First-principles data

At the r2SCAN + spin-orbit coupling level, MnPd₅In₄ (P4/mmm) shows a magnetic anisotropy constant of -0.11 MJ/m³ and a magnetic anisotropy energy of -0.12 meV per magnetic atom.
According to r²SCAN, IrGe (Pnma) has a field gradient Vzz (Ir) of 19.9 ×10²¹ V/m², a field gradient's asymmetry (Ir) of 0.80, a quadrupole coupling size (Ir) of 393 MHz and a highest NQR line (Ir) of 216 MHz.
According to AM05, spinel ZnFe2O4 (Fd-3m) has a spin moment of Fe of 0.90 μB and a spin moment of O of 0.01 μB. As measured, it has an ordered moment of 4 μB (for Fe, 4.2 K).
At the r2SCAN shifted to the HSE06 gap level, Rb3Rh2O4 (Cmcm) shows a refractive index at 589 nm of 2.08.